Calculated properties

- Al2GaBNP3 (Amm2, no. 38), V_{Ga}^{0}, supercell size: 32 atoms, reference: pure elements: GGA-PBE (remark: doubtful: it includes the strain energy of another functional's geometry) defect formation energy 3.2 eV
- ruthenium iridium oxide (RuIrO4) (P-42_1m, no. 113), Ru_{Ir}^{0}, supercell size: 24 atoms, reference: pure elements: SCAN (remark: doubtful: it includes the strain energy of another functional's geometry) defect formation energy -0.9 eV
- (11-20) In4NPAs2 surface (R3m, no. 160), thickness t = 4.1 Å: GGA-PBEsol mean distance to the nearest neighbour 2.371 Å, distance between the film's outermost nuclei 3.013 Å, shortest distance between two atoms 2.067 Å
- CuAu-ordered GaAlN2, Ge_{Ga}, 25% Ge doping: GGA-PBEsol lattice constant a 3.154 Å, lattice constant c 4.434 Å, mean distance from the doped site to its 4 nearest neighbours 1.929 Å, change in volume per atom 1.005 %
- MoAlB MAB phase, W_{Mo}, 25% W doping: r2SCAN+D3(BJ) density of states within about 0.4 eV of the Fermi level 0.198 states/eV per atom
- α-trigermanium tetranitride, V_{N}^{0} (site 1 of 4), 28-atom simulation cell, N-rich chemical potentials: RPBE (remark: doubtful: it includes the strain energy of another functional's geometry) defect formation energy 1.5 eV
- cesium rubidium gallium sulfide (CsRbGa2S4) (C2, no. 5): GGA-PBE computed smallest direct gap 2.916 eV
- indium gallium selenide (InGa3Se4) (P3m1, no. 156), Si_{In}, sublattice concentration 1/4: LAK (remark: doubtful: it includes the strain energy of another functional's geometry) substitution energy 2.1 eV
- WMoSe2Te2 (P3m1, no. 156), Se_{Mo}^{0}, supercell size: 24 atoms, reference: pure elements: PET-OMat-S (machine-learned potential) (remark: doubtful: it includes the strain energy of another functional's geometry) defect formation energy 3.6 eV
- magnesium zinc oxide (MgZn3O4) (P-43m, no. 215): PBEsol+D3(BJ) bulk modulus 133 GPa
- (001) cobalt monoboride surface (Pnma, no. 62), thickness t = 3.9 Å: r²SCAN work function 5.3 eV
- titanium niobium aluminum carbide (TiNbAlC) (P-6m2, no. 187), V_{Ti}^{0}, 32-atom simulation cell: r²SCAN mean outward shift of the defect site's first shell of neighbours 0.088 Å, largest shift of a host atom 0.092 Å
- In2TeSe (Cm, no. 8), two-dimensional crystal, 1L: PBEsol+D3 (remark: doubtful) electron affinity 4.1 eV
- cubic strontium titanium oxide (Pm-3m, no. 221), Ti_{Sr}^{0}, supercell size: 40 atoms, reference: pure elements: revPBE (remark: doubtful: it includes the strain energy of another functional's geometry) defect formation energy 4.4 eV
- Ge3Si11 (R3m, no. 160), V_{Ge}^{0} (next to 4 Ge), 42-atom simulation cell: GGA-PBEsol (remark: doubtful) net spin moment of the cell 0.214 μB, largest spin moment on one atom 0.020 μB
- CdMgAl2Ga2O8 (Imm2, no. 44): GGA-PBEsol energy of mixing from CdMgGa4O8 and CdMgAl4O8 in the F-43m structure 4.777 meV/atom